First-principles data

| crystal | symmetry | case | theory | remark | result |
|---|---|---|---|---|---|
| wurtzite GaN | P63mc | Ca on Ga's site next to Cd on Ga's site, net spin 1 μB at charge -1 and 0 μB at charge -2, in a metastable form at charge -2 | HISS + one-dimensional multiphonon theory with HSE06 coupling | the pair isn't bound at some charges; from an extrapolated curve; other routes probably dominate; such values missed their lab check badly, and real capture can be far faster | direct nonradiative multiphonon hole capture cross section at T = 300 K, initial charge state -2 1.8e-18 cm² |
| 3C-SiC | F-43m | Ag on Si's site, net spin 2 μB at charge +1 and 3 μB at charge 0 | r²SCAN + one-dimensional multiphonon theory with HSE06 coupling | the carrier changes its orbital on the way; other routes probably dominate; such values missed their lab check badly, and real capture can be far faster | direct multiphonon electron capture cross-section at 300 K, charge state +1 1.4e-23 cm² |